Calculated properties

NaYO2 in C2/c by r2SCAN -> average vibrational frequency of the sodium atoms 201 cm⁻¹, average vibrational frequency of the yttrium atoms 198 cm⁻¹, average vibrational frequency of the oxygen atoms 374 cm⁻¹
YMoB4 in Pbam, holes by HSE06 with spin–orbit coupling -> Seebeck coefficient at 300 K and a carrier concentration of 1e+18 cm⁻³ 576 uV/K, Seebeck coefficient at 300 K and a carrier concentration of 1e+19 cm⁻³ 379 uV/K, Seebeck coefficient at 300 K and a carrier concentration of 1e+20 cm⁻³ 187 uV/K, Seebeck coefficient at 300 K and a carrier concentration of 1e+21 cm⁻³ 29 uV/K